First-principles data

| Crystal | Symmetry | Case | experiment | Theory | Calculated minimum vertical band gap [eV] |
|---|---|---|---|---|---|
| hexagonal molybdenum dinitride | P-6m2, hexagonal | -3% biaxial strain parallel to (0001), zero out-of-plane strain | - | HSE06 | 1.926 |
| triclinic PSe2S3F | P1, triclinic | - | - | evGW0@r2SCAN | 2.628 |
| orthorhombic zinc telluride | Pmmn, orthorhombic | - | ZnTe (cubic, F-43m): band gap = 2.2 eV (298 K) | DD-RSH-CAM | 2.463 |
| tetragonal Al2TeSe4 | I4/m, tetragonal | - | - | DD-RSH-CAM | 2.764 |